Task: estimate the HSE06+D3 result for C₅H₄N₂O₃Te₂ [P-1, #2] (under an applied pressure of 2 GPa).
Answer: computed smallest direct gap 2.627 eV

Task: estimate the PBEsol result for Hf₂ZrGeO₈ [C2/m, #12].
Answer: formation energy -3.1 eV per atom